Na on Ta's site in amorphous TaC, mean over sites
functional: r2SCAN meta-GGA
remark: not checked against measurements; a learned potential made the glass; some hops differ from the host atom's; sites were chosen for an easy hop of the host's atom
binding energy to a neighbouring Ta vacancy (positive if they attract): 0.26 eV

substitutional aluminum on an tantalum site in a-Ta50C25N25, mean over sites
functional: RPBE on r2SCAN geometries
remark: not checked against measurements; a learned potential made the glass; only 2 sites gave a value; sites were chosen for an easy hop of the host's atom
binding energy to a neighbouring Ta vacancy (positive if they attract): 0.30 eV

Mg on Ta's site in amorphous Ta2N, mean over sites
functional: PBEsol on r2SCAN geometries
remark: not checked against measurements; a learned potential made the glass; sites were chosen for an easy hop of the host's atom
binding energy to a neighbouring Ta vacancy (positive if they attract): 0.44 eV

substitutional silver on an tantalum site in a-Ta50Si20N30, mean over sites
functional: RPBE on r2SCAN geometries
remark: not checked against measurements; a learned potential made the glass; some hops differ from the host atom's; sites were chosen for an easy hop of the host's atom
binding energy to a neighbouring Ta vacancy (positive if they attract): 0.56 eV